Calculated properties

Compound, Space group, System, Theory, Lowest optical phonon at the zone centre (negative if imaginary) [cm⁻¹]
MnFeCo6, P4/mmm, -, PET-OMat-S (machine-learned potential), 126.5
In₃PAs₂, "I4̄m2, #119", -, r2SCAN+rVV10, 51.26
fluorite-type Al₂Cu, -, (001) plane strained biaxially by -3%, PET-OMat-S (machine-learned potential), 245.5
intermetallic FeCo₂Ni, "R3̄m, #166", -, EAM (force field), 86.60